Computed values

* BiIn5Mg6 (Immm): r²SCAN In 5s PDOS at EF (states/eV/In atom) 0.11, In 5p PDOS at EF (states/eV/In atom) 0.41, Bi 6s PDOS at EF (states/eV/Bi atom) 0.035, Bi 6p PDOS at EF (states/eV/Bi atom) 0.40
* AlMn2C (P63/mmc): r²SCAN Mn 3d PDOS at EF (states/eV/Mn atom) 0.54, Al 3p PDOS at EF (states/eV/Al atom) 0.11, C 2p PDOS at EF (states/eV/C atom) 0.034
* GaAg2Mg3 (P4/mmm): r²SCAN Ag 4d PDOS at EF (states/eV/Ag atom) 0.027, Ga 4s PDOS at EF (states/eV/Ga atom) 0.099, Ga 4p PDOS at EF (states/eV/Ga atom) 0.46
* AlZnZr6 (P4/mmm): r²SCAN Zr 4d PDOS at EF (states/eV/Zr atom) 1.02, Zn 3d PDOS at EF (states/eV/Zn atom) 0.016, Al 3p PDOS at EF (states/eV/Al atom) 0.15
* VNi5Pt2 (Pbam): r²SCAN V 3d PDOS at EF (states/eV/V atom) 1.19, Ni 3d PDOS at EF (states/eV/Ni atom) 1.36, Pt 5d PDOS at EF (states/eV/Pt atom) 0.48
* RhCa2O4 (Cmmm): r²SCAN Ca 3d PDOS at EF (states/eV/Ca atom) 0.010, Rh 4d PDOS at EF (states/eV/Rh atom) 0.65, O 2p PDOS at EF (states/eV/O atom) 0.11
* Ru2CaAsP (I4mm): r²SCAN Ca 3d PDOS at EF (states/eV/Ca atom) 0.14, Ru 4d PDOS at EF (states/eV/Ru atom) 0.33, As 4s PDOS at EF (states/eV/As atom) 0.027, As 4p PDOS at EF (states/eV/As atom) 0.15, P 3p PDOS at EF (states/eV/P atom) 0.12
* 3R-NbSe2: r2SCAN+rVV10 Nb 4d PDOS at EF (states/eV/Nb atom) 0.81, Se 4p PDOS at EF (states/eV/Se atom) 0.10
* Al4PdSi (I41/amd): r²SCAN Pd 4d PDOS at EF (states/eV/Pd atom) 0.11, Al 3p PDOS at EF (states/eV/Al atom) 0.16, Si 3p PDOS at EF (states/eV/Si atom) 0.20
* Zr7Mg2 (P-31m): r²SCAN Zr 4d PDOS at EF (states/eV/Zr atom) 0.88
* PbMgOsO6 (P312): r²SCAN Pb 6s PDOS at EF (states/eV/Pb atom) 0.033, Pb 6p PDOS at EF (states/eV/Pb atom) 0.052, Os 5d PDOS at EF (states/eV/Os atom) 0.23, O 2p PDOS at EF (states/eV/O atom) 0.042
* Ac6LiSi2S14 (P3): r2SCAN+rVV10 Ac 6d PDOS at EF (states/eV/Ac atom) 0.051, Ac 5f PDOS at EF (states/eV/Ac atom) 0.072, Si 3p PDOS at EF (states/eV/Si atom) 0.010, S 3p PDOS at EF (states/eV/S atom) 0.70